First-principles data

When an O atom (bonded to 3 In and 1 Ga; 3.09 Å from the defect) at an O vacancy (charge +2; the missing O was bonded to 1 In and 2 Ga; nearest metals Ga at 2.4 Å, Zn at 2.7 Å, Ga at 2.7 Å, In at 2.8 Å and Zn at 2.8 Å) in InGaZnO4 quenched into the amorphous state at 3 K ps⁻¹ is calculated with HSE06 on r2SCAN geometries (remark: such values missed their lab check; a learned potential made the glass), the C_Q(¹⁷O) is -3.78 MHz.